First-principles data

Within hybrid DFT (HSE06), RuPdNi2Si8 (P4/mmm) (remark: doubtful) is found to have a density of states within about 0.4 eV of the Fermi energy of 0.186 states/eV per atom.